Simulation summary

| Crystal | Case | Theory | Remark | Mean absolute C_Q(⁷¹Ga) (all sites) [MHz] | Average absolute nuclear quadrupole coupling constant (C_Q) of ⁷¹Ga for the 23 sites with 4-fold oxygen coordination [MHz] |
|---|---|---|---|---|---|
| InGaZnO4 in a low-density amorphous state at 5.24 g/cm³ | 24 Ga atoms, defect-free, quenched sample 5 | HSE06 on r2SCAN geometries | such values missed their lab check; a learned potential made the glass | 15.4 | 15.5 |